DFT results

tetragonal ordered Mg0.5Zn2.5Hf2 (P4/mmm, #123)
functional: DFT (r2SCAN)
atomic volume: 17.6 Å^3/atom

monoclinic Y3GeTe2 (C2/c, #15)
functional: r2SCAN+rVV10
Y–Ge nearest-neighbor distance: 2.88 Å
Y–Te nearest-neighbor distance: 3.04 Å